crystal	symmetry	theory	alloy formation enthalpy from the P$\bar{6}$2m parent compounds BaBr$_2$ and BaCl$_2$ [meV/atom]
orthorhombic Ba$_3$Br$_2$Cl$_4$	Amm2, no. 38	optB88-vdW	39.84